DFT results

RPBE run on Ar at the Σ3 (111)[1-10] symmetric tilt grain boundary in fcc Cu, one solute atom per 0.66 nm² (remark: the same calculation in r2SCAN missed its lab check) finished: E_seg at the most favorable segregation site, relative to a substitutional site in bulk Cu (negative if bound) = 0.05 eV
LDA run on polar orthorhombic Hf0.5Zr0.5O2 (space group Pca2_1) with 3.12% of the cations replaced by Sr and 6.25% by Ta, fully relaxed, one Zr15Hf14Ta2SrO64 SQS, uniform switching through the tetragonal P4_2/nmc structure (remark: the same calculation in r2SCAN+rVV10 missed its lab check; real films switch at far lower fields) finished: forward intrinsic coercive field (maximum-slope estimate from the switching path) = 12.8 MV/cm, intrinsic coercive field from max. dE/dP along the path, backward switching = 13.2 MV/cm
PBEsol + dilute-defect thermodynamics run on WSi2 in I4/mmm, W_Si–Si_i defect pair, energetically most favorable configuration among those sampled (remark: not checked against measurements; may not be converged with the cell's size) finished: effective formation energy at 300 °C in the stoichiometric crystal = 9.46 eV, Arrhenius formation energy at 300 °C in Si-rich material (0.2 at.% excess Si) = 11.46 eV, Arrhenius formation energy at 300 °C in W-rich material (0.2 at.% excess W) = 6.20 eV
r2SCAN on r2SCAN+rVV10 geometries run on β-Si3N4(0001) (6.0 NH2/nm², 6.0 NH/nm²), C atom (in C4H13N2Si; bonded to 3 H and C; one of 3 alike) of the adsorbed product of the step N-SiH2(NHtBu)* + NH2 → N-SiH(NH2)(NHtBu)* + H (earlier: SiH2(NHtBu)2 binds at N-H and loses NHtBu as tBuNH2), surface coverage 0.67 nm⁻² (remark: the product may have lower forms) finished: ground-state partial charge on C from Bader analysis = 0.05 e, atoms-in-molecules (AIM) charge on C with the core vacancy present and its charge counted = -1.09 e, Bader electron gain ΔN of the adsorbate in response to core ionization (overestimates the transferred charge) = 0.08, spread of the C 1s initial-state shifts across like atoms (highest minus lowest) = 0.17 eV
r2SCAN on HSE06 geometries run on zinc-blende GaAs, Ga–O complex (GaAs–OAs), charge 0, spin 1/2, about C1 symmetry, nucleus: As with 4 Ga at 2.46 to 2.52 Å, 3.77 Å from the atom with the most spin (remark: the isotropic part lacks core polarization; in a test radical the isotropic part was over 25% off the all-electron value) finished: ⁷⁵As isotropic hfcc = 76.5 MHz, axial hyperfine interaction parameter b for ⁷⁵As (where A∥ = a + 2b) = 27.0 MHz
LC-ωPBE-D3(BJ)/SMD//B3LYP-D4 run on the aqueous cleavage of the Si-O bond of Si(OH)3-OSiH3 (a cluster model of SiO2) by acid hydrolysis with H3O⁺, 6 further explicit waters, etchant at 1 mol/L, associative path (remark: this method missed its lab check; probably too high, as the hydronium must stay beside the bond) finished: Gibbs energy of activation at 25 °C taken as the largest increase from the reactants or any preceding minimum = 72.3 kJ/mol, log10 of the pseudo-first-order Eyring rate constant per bond in s⁻¹ at 25 °C and 1 mol/L etchant = 0.1
harmonic transition-state theory on optB88-vdW//rev-vdW-DF2 run on reaction Ir(cyclo[CH2CHCHCHCHCH])(MeCp)* → Ir(MeCp)* + cyclo[CH2CHCHCHCHCH]* on Ir(111) (remark: the same calculation in rev-vdW-DF2 missed its lab check on barriers; an adsorbate's ring lies on the surface, and has nearly left its metal; the barrier may be far too high, as the path may not begin at the reactant's lowest pose) finished: log10 of the forward rate constant in s⁻¹ at 200 °C = 6.8, log10 of the forward rate constant in s⁻¹ at 300 °C = 8.0, log10 of the forward rate constant in s⁻¹ at 400 °C = 8.9
HSE06 on r2SCAN geometries run on Nb-substituted α-Ga2O3 (R-3c) ([Nb] = 2.6×10²¹ cm⁻³, 6.25% of Ga sites), without spin-orbit coupling, periodic arrangement of neutral dopant atoms, undoped bulk r2SCAN cell dimensions (remark: not checked against measurements) finished: supercell magnetic moment per dopant atom = 2 μB, local magnetic moment of Nb = 1.52 μB, moment carried by the atoms neighbouring niobium = 0.04 μB
DD-PBE0 on HSE06 geometries run on wurtzite GaN in P63mc, Ru on Ga's site, charge 0, spin 1/2, about Cs symmetry, nucleus: Ga with 4 N at 1.94 to 1.95 Å, 3.17 Å from the atom with the most spin, mean of 2 alike finished: ⁶⁹Ga quadrupole coupling constant = -3.56 MHz, spin density integrated over the atom's Voronoi cell = 0.000 electrons
LAK on r2SCAN geometries run on amorphous InGaZnO_x (In/Ga/Zn molar ratio 1/3/6), O atom (bonded to 4 Zn; 3.20 Å from the defect) at interstitial H (charge +1; as a hydroxyl; nearest metals Zn at 2.3 Å, Zn at 2.4 Å, Zn at 2.8 Å, Zn at 2.9 Å and In at 2.9 Å) (remark: such values missed their lab check; a learned potential made the glass) finished: ¹⁷O quadrupole coupling constant (C_Q) = -0.94 MHz
r2SCAN+rVV10//rev-vdW-DF2 run on reaction Al(Cp)* → Al* + (Cp)* on Al-terminated Ni2Al3(10-11) (remark: this method puts whole depositions too far uphill) finished: surface reaction energy ΔE, each adsorbate in its own cell = -0.78 eV
r2SCAN+rVV10 run on (111) surface of β-PbF2, reaction Pb(OCH3)2* → Pb vacancy + Pb(OCH3)2(g) at a top Pb atom (originally bonded to 7 F), 1.35 nm² surface cell (remark: not checked against measurements; may include a rearrangement of the surface; the vacancy's form may be peculiar to r2SCAN+rVV10) finished: desorption energy of the volatile etch product = 2.66 eV
PBEsol run on (101)-oriented alpha-cristobalite SiO2 with 4.9 Q3 Si-OH surface sites per nm², band of the O-H stretch of hydrogen-bonded OH bonded to Si (one mode per cell) at the reacting site after the step O-HfBr3* + NH3 → O-HfBr2(NH2)* + HBr (earlier: HfBr4 binds at O-H and loses Br as HBr), cell area 1.6 nm² (remark: such values missed their lab check in r2SCAN+rVV10; another conformer than in r2SCAN+rVV10; the product may have lower forms) finished: wave number (harmonic) = 2748 1/cm
PBE0-D3(BJ)//ωB97X-D3(BJ) run on gas-phase dissociative electron attachment e⁻ + TaCl4(Me-amd) → TaCl3(Me-amd) + Cl⁻, Me-amd: N,N'-dimethylacetamidinato (remark: not checked against measurements) finished: thermodynamic energy threshold E_thr at 0 K = 0.37 eV
r2SCAN run on CuAu-I ordered GaInAs2 in P-4m2, S–vacancy complex (SAs–VAs), (001)-layered In/Ga ordering (the real material is mostly random), 0 charge state, C1 defect symmetry finished: average S–Ga bond length (2 bonds of the defect S, 64-site supercell, single k-point) = 2.426 Å, total spin moment m_spin = 0 μB
ωB97M-V//ωB97X-D3(BJ) run on Rh(Me-amd)(CO)2(g) + PH3(g) → Rh(PH2)(CO)2(g) + HMe-amd(g), HMe-amd: N,N'-dimethylacetamidine, Me-amd: N,N'-dimethylacetamidinate (remark: this method missed its lab check on activation energies; the saddle lies below the separated products) finished: activation enthalpy at 298 K relative to the separated reactants on the singlet surface = 35.6 kJ/mol
PBE0-D3(BJ)//ωB97X-D3(BJ) run on the gas-phase dissociative ionization e⁻ + Ti(SiMe3)(OMe)3 → Ti(SiMe3)(OMe)2⁺ (rearranged) + OCH3 + 2 e⁻ (remark: not checked against measurements) finished: thermodynamic energy threshold E_thr at 0 K = 10.18 eV
r2SCAN on HSE06 geometries run on alpha-Al2O3 in R-3c, Ca on Al's site next to Si on Al's site, charge +2, spin 1, about C1 symmetry, nucleus: O with 4 Al at 1.87 to 2.20 Å and 1 O at 2.15 Å, with the most spin finished: quadrupolar coupling constant χ of oxygen-17 = -8.10 MHz, spin density integrated over the atom's Voronoi cell = 0.485 electrons
r2SCAN run on amorphous InGaZnO_x (In/Ga/Zn molar ratio 1/1/2), O atom (bonded to 1 In and 2 Zn; 3.09 Å from the defect) at an O vacancy holding one H (charge -1; as H on metal; the missing O was bonded to 1 In, 1 Ga and 2 Zn; nearest metals In at 2.0 Å, Zn at 2.0 Å, Zn at 2.1 Å, Ga at 2.2 Å and Zn at 3.4 Å) (remark: not checked against measurements; a learned potential made the glass; metals trap two of the electrons, and in HSE06 such forms are almost never as stable as charge +1; without the cell's charged background, about 0.2 eV higher per unit of positive charge; with the core hole its sign may differ) finished: initial-state O 1s core-level binding energy shift relative to the O average in the defect-free film = -0.80 eV, initial-state ΔBE(O 1s) vs. the same atom without the defect = -0.05 eV
r2SCAN+rVV10 run on amorphous HfO2 with 6.7 F per nm², surface Hf atom (bonded to 3 O and 3 F, and to O of the adsorbate; 2.7 Å below the adsorbate-free surface's top heavy atom) beside intact adsorbed MeOH, coverage 0.84 per nm² (remark: one small patch, and a learned potential made the glass; the surface is metastable, as it has a lower form; a bond of the surface opens) finished: Hf-O bond length (min) = 1.97 Å, longest Hf–O bond length = 2.04 Å, Hf-F bond length (min) = 2.21 Å, longest Hf–F bond length = 2.23 Å, hafnium–oxygen bond distance to the adsorbate = 2.21 Å
r2SCAN run on amorphous InGaZnO_x (In/Ga/Zn molar ratio 5/1/6), Ga atom (bonded to 4 O; 3.25 Å from the defect) at an O vacancy with one H 2.7 Å away (charge -1; as H on metal; the missing O was bonded to 2 In and 2 Zn; the metals nearest to the vacant site are In at 1.7 Å, Zn at 1.9 Å, In at 2.0 Å, Zn at 2.7 Å and Ga at 3.6 Å) (remark: not checked against measurements; a learned potential made the glass; it may ionize in a larger cell; metals trap two of the electrons, and in HSE06 such forms are almost never as stable as charge +1; without the cell's charged background, about 0.2 eV higher per unit of positive charge; with the core hole its sign may differ) finished: initial-state Ga 1s core-level binding energy shift relative to the Ga average in the defect-free film = 0.26 eV, initial-state ΔBE(Ga 1s) vs. the same atom without the defect = -0.13 eV
HSE06 ΔSCF run on Al2O3 on GaAs(001) with Ga termination, Ga atom (bonded to 1 O at 1.85 Å and 2 As at 2.35 to 2.40 Å; 0.0 Å from the defect's centre; 1.1 Å into the GaAs from the interface) at a Ga dangling bond (backed by two As and one O) (charge +1; 1.1 Å into the GaAs from the interface) in a stack (remark: atoms' shifts narrowly missed their lab check; one small model of the interface) finished: ΔE_B(Ga 2p) with respect to the mean E_B inside the GaAs without the defect = 1.02 eV
HSE06 on r2SCAN geometries run on amorphous oxide of Ga and Zn in the atomic ratio 1:2, O atom (bonded to 3 Ga; 3.48 Å from the defect) at interstitial H (charge -1; as a hydroxyl; nearest metals Zn at 2.4 Å, Zn at 2.4 Å, Zn at 2.4 Å, Zn at 2.7 Å and Ga at 2.9 Å) (remark: such values missed their lab check; a learned potential made the glass; it may ionize in a larger cell; metals trap two of the electrons, and in HSE06 such forms are almost never as stable as charge +1; includes a lasting rearrangement of the glass) finished: ¹⁷O quadrupole coupling constant (C_Q) = 5.02 MHz
rev-vdW-DF2 run on amorphous InGaZnO4 surface with 6.9 OH groups per nm², band of the Ga-O stretch of OH bonded to Ga (one mode per cell) at the reacting site after the step O-H* + SiMe3(NMe2) → O-SiMe3* + HNMe2, cell area 1.2 nm² (remark: not checked against measurements; one small patch, and a learned potential made the glass; the product may have lower forms) finished: IR intensity per cell with the field normal to the surface = 7.2 km/mol
LDA run on anatase TiO2 with 1 In for Ti and 1 interstitial H in 16 formula units, lowest arrangement found, stress-free, space group Pm, the ideal anatase cell's axes a ≤ b, single domain at 0 K and fixed strain (remark: the same calculation in r2SCAN+rVV10 missed its lab check; the cell is polar, so this may be a frozen ferroelectric's response) finished: effective k value along a over ±1 MV/cm = 62.0, electric-field-induced polarisation at 1 MV/cm along the stiffer of the ±a directions = 5.23 μC/cm², energy storage density at 1 MV/cm along the a axis, in the stiffer sense = 2.46 J/cm³, induced polarization along the a axis at 1 MV/cm for the softer field polarity = 5.58 μC/cm², volumetric energy density on charging to 1 MV cm⁻¹ in the dielectrically softer sense along a = 2.63 J/cm³
PBE0-D3(BJ) on r2SCAN+rVV10 geometries run on amorphous phase of La2Si2O7, reaction La-O + HBr → La-Br + H-O of one molecule with one La-O bond, a single bond of length 2.4 Å selected for low TS energy, target La bound to 9 O, departing O bound to 1 Si plus 2 La at 103° and 134° from the bond (remark: a learned potential made the glass) finished: calculated E_g(Γ) before the molecule arrives = 6.68 eV
r2SCAN run on amorphous InGaZnO_x (In/Ga/Zn molar ratio 3/2/1), O atom (bonded to 3 In and 1 Zn; 3.87 Å from the defect) at an O vacancy holding one H (charge -1; as H on metal; the missing O was bonded to 2 In, 1 Ga and 1 Zn; nearest metals Ga at 1.6 Å, In at 2.1 Å, In at 2.2 Å, Zn at 2.9 Å and Zn at 3.0 Å) (remark: such values missed their lab check; a learned potential made the glass; it may ionize in a larger cell; metals trap two of the electrons, and in HSE06 such forms are almost never as stable as charge +1) finished: ¹⁷O quadrupole coupling constant (C_Q) = 5.24 MHz, η (EFG) = 0.20
r2SCAN+rVV10 run on a shorted capacitor of wurtzite GaN (0001) between LaO-ended LaNiO3(001) electrodes, 8 cation planes thick, cubic perovskite LaNiO3 strained to fit the film, single domain (remark: not checked against measurements) finished: principal strain ε_min of the electrode constrained to the film lattice (negative if compressive) = -1.2 %, first principal strain ε_1 of the electrode lattice-matched to the film (tension positive) = 2.7 %
PBEsol ΔSCF on HSE06 geometries run on HfO2 on SiO2/Si(110), Hf atom (bonded to 6 O at 1.97 to 2.53 Å; 1.9 Å from the defect's centre; 1.1 Å into the amorphous HfO2 from the SiO2/HfO2 interface nearest the channel's upper face) at an O vacancy (charge 0; 0.9 Å into the amorphous HfO2 from the SiO2/HfO2 interface nearest the channel's upper face) in a stack (remark: atoms' shifts narrowly missed their lab check; one small model of the interface; a final state kept from drawing electrons into an empty level; the frozen core made Hf's shifts 21% too large in test molecules) finished: Hf 4f core-level shift with respect to the mean binding energy in the interior of a-HfO2 without the defect = -0.38 eV, hafnium 4f chemical shift excluding final-state screening, referred to the average photoemission line inside the amorphous HfO2 film without the defect = -0.09 eV, total minus initial-state Hf 4f BE shift, both measured from the mean line inside the amorphous HfO2 with the defect absent = -0.29 eV
DD-RSH-CAM run on ZnMgO2 in Pmc2_1, interstitial Cu (Cu_i), ordered phase of the alloy (remark: a lower state may be missing; this method missed its lab check on levels) finished: E_ZPL (hole capture, initial charge +1) = 3.32 eV, reorganisation energy λ for hole capture by a centre of charge +1 = 1.66 eV, peak photon energy emitted if hole capture by the +1 charge state is radiative = 1.66 eV, PL band width W(300 K) for hole capture by the +1 state = 0.76 eV
r2SCAN+rVV10//rev-vdW-DF2 run on C6H6/Rh(100) (remark: the same calculation in rev-vdW-DF2 missed its lab check) finished: E_ad (negative = bound) = -3.36 eV, formation energy referenced to gas-phase CH4 and H2 = 3.91 eV
r2SCAN run on zinc-blende AlP, interstitial Ni (Ni_i), charge state q = 0 finished: interatomic separation r(Ni-P) for the 4 P atoms closest to Ni = 2.38 Å, interatomic separation r(Ni-Al) for the 6 Al atoms closest to Ni = 2.74 Å